First-principles data

Crystal; Functional; Remark; Schottky barrier Φn [eV]; Schottky barrier Φp [eV]
hexagonal Cd(0001) deposited on monoclinic HfSe3(001); r2SCAN+rVV10 with HSE06 band edges; this method failed a lab check: a barrier's change between two metals on one substrate; 0.613; 0.214